Simulation summary

At the LAK on r2SCAN geometries level, an O atom (bonded to 1 In, 1 Ga and 1 Zn at 1.81 to 2.18 Å) in a-InGaZnO$_4$ (cooling rate 3 K/ps) (sample 2, generated by quenching, no defect introduced) (remark: such values missed their lab check; a learned potential made the glass; the sign means little, as η is near 1) shows a ¹⁷O quadrupolar coupling constant C_Q of 3.02 MHz.